Simulation summary

compound, case, method, remark, ¹¹⁵In nuclear quadrupole coupling constant (C_Q) [MHz], ηQ
amorphous InGaZnO4 (cooled at 270 K/ps), "In atom (bonded to 5 O; 3.03 Å from the defect) at interstitial H (charge -1; as H on metal; nearest metals Ga at 1.7 Å, Zn at 1.8 Å, Zn at 2.6 Å, In at 3.0 Å and Ga at 3.1 Å)", r²SCAN, "such values missed their lab check, which had only other elements; a learned potential made the glass; usually not the lowest form at this charge; the sign means little, as η is near 1", 218, 0.97